According to DFT-PBEsol, a (100)-oriented film of Ga<sub>3</sub>Ta<sub>5</sub> (ca. 10 Å thick, outermost gallium exchanged for indium) has an electronic density of states near the Fermi level (within about 0.2 eV) of 0.792 states/eV per atom.